Computed values

cubic Fe2LaSrO6 (Fm-3m) | HSE06 (remark: doubtful: the cell and its end members may not have kept one structure) | excess enthalpy over a mechanical mixture of Pm-3m SrFeO3 and Pm-3m LaFeO3: -34.08 meV/atom